Simulation summary

| Formula | System | Method | Result |
|---|---|---|---|
| gaseous GeH2(OH2) | name: aquadihydridogermanium | ωB97M-V//ωB97X-D3(BJ) | Ge 4p component of the MO emptied upon vertical ionization 58 %; Ge 4s component of the MO emptied upon vertical ionization 21 %; H 1s component of the MO emptied upon vertical ionization 18 %; root-mean-square (RMS) radius of the orbital from which the electron is removed in vertical ionization 1.6 Å |
| gaseous GeH(OH) | name: hydrido(hydroxo)germanium | ωB97M-V//ωB97X-D3(BJ) | Ge 4p component of the MO emptied upon vertical ionization 42 %; Ge 4s component of the MO emptied upon vertical ionization 21 %; H 1s component of the MO emptied upon vertical ionization 19 %; O 2p component of the MO emptied upon vertical ionization 14 %; root-mean-square (RMS) radius of the orbital from which the electron is removed in vertical ionization 1.7 Å |
| gaseous GaMe2(GeH3) | name: (germyl)dimethylgallium | ωB97M-V//ωB97X-D3(BJ) | Ge 4p component of the MO emptied upon vertical ionization 41 %; C 2p component of the MO emptied upon vertical ionization 21 %; Ga 4p component of the MO emptied upon vertical ionization 15 %; H 1s component of the MO emptied upon vertical ionization 13 %; ionized-orbital character not attributable to occupied free-atom shells (vertical ionization) 5 %; root-mean-square (RMS) radius of the orbital from which the electron is removed in vertical ionization 2.1 Å |